First-principles data

At the r²SCAN level, Co<sub>3</sub>CrO<sub>4</sub>(OH)<sub>4</sub> (space group P2<sub>1</sub>2<sub>1</sub>2<sub>1</sub>) shows a ΔH<sub>f</sub> of -1.36 eV per atom. At the PBE level, DyPdPtIn (space group P4/nmm) shows a mean atomic volume of 19.7 A^3/atom. At the r²SCAN+U level, cobaltic fluoride (CoF<sub>3</sub>) (space group I4<sub>1</sub>/a) shows a maximum magnetic moment on an individual atom of 3.11 μ_B, a saturation magnetization of 0.00 T and a ferromagnetic stabilization energy relative to the lowest competing magnetic order of -95 meV per magnetic atom. When CoF3 (R-3c) is measured, the ordered moment is 4.4 μB (for Co, 4.2 K). According to r²SCAN, MnNi<sub>9</sub>Ga<sub>2</sub> (space group P4/mmm) has a mean atomic volume of 11.1 A^3/atom. According to r²SCAN0, TlB2F7 (space group P-6m2) has a calculated bandgap of 8.20 eV. At the PBE level, Cs3LiPb4 (space group Cmcm) shows a ΔH<sub>f</sub> of -0.20 eV per atom. According to r²SCAN, LiCa<sub>2</sub>AlGe<sub>2</sub> (space group P3m1) has a mean atomic volume of 21.4 A^3/atom. According to PBE, LiRuAl<sub>2</sub> (space group Fm-3m) has a ΔH<sub>f</sub> of -0.48 eV per atom. According to r²SCAN, Lu2Ni2Pb (space group Immm) has a calculated bandgap of 0.00 eV. At the r²SCANh level, Ba<sub>2</sub>N<sub>2</sub>(CN<sub>2</sub>) (space group P2/c) shows a maximum magnetic moment on an individual atom of 0.28 μ_B, a saturation magnetization of 0.00 T and a ferromagnetic stabilization energy relative to the lowest competing magnetic order of -287 meV per magnetic atom. At the r²SCAN level, Cs<sub>2</sub>O<sub>3</sub>(ClO<sub>4</sub>) (space group Imm2) shows a density of 3.56 g/cm³, a decomposition energy ΔE<sub>d</sub> (compound minus competing phases) of 49 meV/atom and a cohesive energy of the solid of 2.97 eV per atom. According to HSE06, Na<sub>2</sub>Ti<sub>2</sub>As<sub>2</sub>O (space group I4/mmm) has a calculated E<sub>g</sub>^dir of 0.62 eV.